CaLa$_{2}$Zn [Immm], (0 0 1) surface plane, 12.3-Å-thick slab; mBEEF; WF: 2.5 eV
Sc4FeTe [C2/c], (001) surface, 10.1 Å film; optPBE-vdW; WF: 3.4 eV
Pt5In, (010) film, about 8 Å thick ({110} on the underlying cubic axes), with Au for the outermost Pt; optB86b-vdW; WF: 5.3 eV
Pd$_{5}$Au$_{2}$Zn$_{2}$ [C2/m], (0 1 0) surface plane, 7.9-Å-thick slab; HISS; WF: 4.9 eV
NiFe, (110) film, about 9 Å thick ({100} on the underlying cubic axes), with Cu for the outermost Fe; PBEsol; WF: 4.8 eV
SrCu, (11-20) film, about 8 Å thick, with Ag for the outermost Cu; HSEsol (remark: doubtful: this k-mesh is coarse for a metal); WF: 3.0 eV
Ti3AlO [Cmcm], (110) surface, 5.8 Å film; HSEsol; WF: 3.6 eV
TiNb2Ru3 [P-3m1], (11-20) surface, 4.4 Å film; HSE06; WF: 4.4 eV
Sc$_{3}$Pd$_{2}$Cu [P4/mmm], (1 1 0) surface plane, 4.6-Å-thick slab; PBEsol; WF: 3.4 eV
KMnTe$_{2}$ [I$\bar{4}$m2], (1 0 0) surface plane, 8.5-Å-thick slab; PBEsol; WF: 4.2 eV
HfCoSi [P4/nmm], (100) surface, 7.4 Å film; PBEsol; WF: 4.2 eV
HfCu$_{2}$Al [P6$_{3}$/mmc], (10$\bar{1}$0) surface plane, 3.6-Å-thick slab; rev-vdW-DF2; WF: 4.0 eV
Ba$_{2}$Mg$_{6}$In [C2/m], (1 0 0) surface plane, 5.3-Å-thick slab; HSE06; WF: 2.7 eV
Y3NiCu2Al3 [P-62m], (10-10) surface, 6.0 Å film; r²SCAN; WF: 2.8 eV
TaNb$_{2}$Ge$_{6}$ [C222], (0 0 1) surface plane, 6.7-Å-thick slab; r²SCAN; WF: 4.3 eV
FeNi$_{5}$ [Pmmm], (1 1 0) surface plane, 8.0-Å-thick slab; PBEsol; WF: 5.2 eV
CoSe2 [P-3m1], sheet, 1 layer; rVV10; WF: 5.5 eV
Sr$_{2}$Rh, (111)-oriented slab, approximately 8 Å thick, with Ca on the outermost Sr sites; MS-B86bl; WF: 2.5 eV
IrRh3 [I4/mmm], (100) surface, 9.5 Å film; HSE06; WF: 5.3 eV
Zr$_{3}$PtNi$_{2}$Zn$_{3}$ [P$\bar{6}$2m], (10$\bar{1}$0) surface plane, 18.0-Å-thick slab; HISS; WF: 3.8 eV
Sc$_{3}$Ir$_{2}$Ga$_{4}$ [C2/m], (1 0 0) surface plane, 8.5-Å-thick slab; r²SCAN; WF: 4.2 eV
Fe$_{7}$Co [Fmmm], (1 1 0) surface plane, 4.0-Å-thick slab; r²SCAN; WF: 4.5 eV
Sc$_{3}$Ga$_{4}$Ge$_{2}$ [P$\bar{6}$2m], (10$\bar{1}$0) surface plane, 17.8-Å-thick slab; HSE12; WF: 3.5 eV
ordered Ba$_{0.5}$Sr$_{1.5}$Cu [C2/m], (1 1 0) surface plane, 4.2-Å-thick slab; vdW-DF2; WF: 2.9 eV